Simulation summary

Q: What does ωB97M-V/SMD//B3LYP-D4 give for the first transition state (TS1) of Ge–Si bond cleavage by H2O, assisted by NH3, in the GeH(SiH3)2-SiH3 cluster model of SiGe in water (3 further explicit waters, etchant at 1 mol/L, direct path with no adduct; at this point: Ge-O forms, Ge-Si breaks and H transfer)?
A: The Ge-Si Wiberg bond order (bond to the leaving group) is 0.49, the intrinsic atomic orbital charge on the central Ge is 0.34 e, the intrinsic atomic orbital charge on the leaving Si is -0.04 e and the Ge-O Wiberg bond order (forming bond) is 0.56.